Simulation summary

compound & system & functional & result \\
\hline
CHCHCHCHCCH* + O* -> CHCHCCHCCH* + OH* on Ir (100) & - & rev-vdW-DF2 & C-H bond length in the transition state (breaking bond) 1.34 angstrom; transition-state H–O distance for the bond being formed 1.30 angstrom; abs(ν$_{imag}$) at the TS, rigid slab 1441 cm^-1; Q$_{ads}$^TS (Bader, net) -1.30 e; E$_{ZPE}$(TS) − E$_{ZPE}$(IS) -0.16 eV \\
H elimination from adsorbed Ru(dmpd)2, Ru(dmpd)2* → Ru(CH$_{3}$C(CH)CHC(CH$_{2}$)CH$_{3}$)(dmpd)* + H*, on Ru(10$\bar{1}$5) at a CO precoverage of 5.9 nm⁻² & 1.69 nm² cell, dmpd: 2,4-dimethylpentadienyl & rev-vdW-DF2 & C-H bond length in the transition state (breaking bond) 1.43 angstrom; abs(ν$_{imag}$) at the TS, rigid slab 496 cm^-1; Q$_{ads}$^TS (Bader, net) -0.23 e; E$_{ZPE}$(TS) − E$_{ZPE}$(IS) -0.07 eV \\